Crystal, Method, Largest unsigned sphere-projected magnetic moment among copper sites [Bohr magnetons]
aubertite (CuAl(SO4)2Cl·14H2O), DFT-HSE06, 0.81